O vacancy with 2 N in place of 2 O beside it near the interface of amorphous Al₂O₃ on amorphous InGaZnO₄, 0.4 Å into the amorphous Al2O3 from interface 2 by HISS (remark: one site in one model; includes a wider rearrangement of the stack; a lower state of another sort isn't counted; an unsure charge correction; a lower structure may be missing; involves a charge at which two N have bonded as N2 or its anion; not checked against measurements) -> passivation reaction energy (negative if exothermic) exchanging atoms with N2 molecules and O2 molecules (Fermi level at mid-gap of amorphous InGaZnO4) 4.13 eV